Simulation summary

Crystal	Case	Functional	Remark	Molecular adsorption energy (negative if bound) [eV]
amorphous SiO$_{2}$ film surface with an areal OH density of 4.1/nm²	W(CO)6 adsorbed, 1.45 nm² surface unit cell	rev-vdW-DF2//r2SCAN+rVV10	not checked against measurements; one patch of a glass that a learned potential made; the slab has a lower form	-0.64
amorphous Si3N4 with 4.3 NH2 and 4.3 NH per nm²	tetraisopropoxohafnium adsorbed on a full inhibitor layer of acetic acid (bound by AcOH + NH2* → C2H3O2* + NH3; 4.3 per nm²), less one molecule per cell,, 1.16 nm² cell	rev-vdW-DF2//r2SCAN+rVV10	not checked against measurements; crowded by its periodic images; one patch of a glass that a learned potential made; the slab has a lower form	-1.12
bare Mo(110)	MoO2Cl2 adsorbed on a full inhibitor layer of benzotriazole (bound by benzotriazole → C6H5N3*; 2.0 per nm²), less one molecule per cell,, 1.54 nm² cell	rev-vdW-DF2//r2SCAN+rVV10	not checked against measurements	-4.46
clean Ru(0001) surface	bis(ethylcyclopentadienyl)ruthenium adsorbed on a full inhibitor layer of ethanethiol (bound by EtSH → C2H5S* + ½ H2; 6.3 per nm²), 1.57 nm² surface unit cell	rev-vdW-DF2//r2SCAN+rVV10	not checked against measurements	-0.58
amorphous Ta$_{2}$O$_{5}$ film surface with an areal OH density of 4.7/nm²	pyridine adsorbed, 1.27 nm² surface unit cell	rev-vdW-DF2//r2SCAN+rVV10	not checked against measurements; one patch of a glass that a learned potential made; the slab has a lower form	-1.31
pristine (100) surface of TiN	bis(ethylcyclopentadienyl)ruthenium adsorbed on a full inhibitor layer of butyltrihydroxysilane (bound by Si(nBu)(OH)3 → SiC4H11O3* + ½ H2; 5.6 per nm²), less one molecule per cell,, 1.78 nm² surface unit cell	optB88-vdW//r2SCAN+rVV10	not checked against measurements	-0.86
amorphous HfO$_{2}$ film surface with an areal OH density of 6.7/nm²	bis(cyclopentadienyl)dimethylhafnium adsorbed on a full inhibitor layer of acetylacetone (enol) (bound by Hacac + OH* → C5H7O2* + H2O; 3.3 per nm²), 1.19 nm² surface unit cell	ωB97M-V//r2SCAN+rVV10	not checked against measurements; one patch of a glass that a learned potential made	-0.76
clean Cu(111) surface	tetrakis(dimethylamido)hafnium adsorbed on a full inhibitor layer of butylamine (bound by BuNH2 → C4H10N* + ½ H2; 6.1 per nm²), 1.48 nm² surface unit cell	optB88-vdW//r2SCAN+rVV10	not checked against measurements	-0.65